DFT results

Compound  Theory  Bond length r(Ta–F) (reactant 1, reacting bond) [Å]  Mayer bond order of the reacting Ta-F bond in the first reactant  Ta partial charge in the first reactant (Hirshfeld scheme) [e]  Separation between the Al and H atoms of the second reactant's reacting bond [Å]  MBO of the reacting Al–H bond in reactant 2  q<sub>Hirshfeld</sub>(Al) in reactant 2 [e]
gas-phase formation of TaH<sub>2</sub>F<sub>3</sub> and AlH<sub>2</sub>F from TaHF<sub>4</sub> and AlH<sub>3</sub> via ligand exchange  ωB97X-D3(BJ)  1.85  1.06  0.94  1.59  0.95  0.49